First-principles data

compound & space group & theory & theoretical widest band gap in the vicinity of the Fermi level [eV] & theoretical gap between the highest occupied and lowest unoccupied levels [eV] \\
\hline
Hg6S5Te & C2, no. 5 & HSE06+D3(BJ) & 1.349 & 1.349 \\